Simulation summary

Q: What does GGA-PBEsol give for Pd_5/TiO2(110) (rutile, clean surface) (no chemical reaction with the support) (remark: the same calculation in r2SCAN+rVV10 missed its lab check; depends on the slab's thickness)?
A: The energy change on going from the flat-lying to the heaped or upright form is -1.00 eV.